{"formula": "Ti2MnFe", "sg": "P4/mmm", "case": "+0.75% biaxial strain in the (001) plane", "xc": "LDA (VWN)", "density of states within about 0.2 eV of the Fermi level [states/eV per atom]": 0.813, "mean Fermi velocity [10⁵ m/s]": 3.200, "spin polarisation near the Fermi level [%]": -17.42, "largest spin moment on one atom [μB]": 0.398}
{"formula": "Ti4CdSnC2", "sg": "P-6m2, No. 187", "xc": "WC", "density of states within about 0.2 eV of the Fermi level [states/eV per atom]": 0.400}
{"formula": "RbKMnF4", "sg": "I4mm, No. 107", "case": "(100) in-plane biaxial strain of +3%, no out-of-plane cell relaxation", "xc": "PBE", "mean electron effective mass [electron masses]": 0.52}
{"formula": "In2GaP3", "sg": "P3m1, No. 156", "case": "+0.75% uniaxial deformation along [0001]", "xc": "GLLB-SC", "mean electron effective mass [electron masses]": 0.10}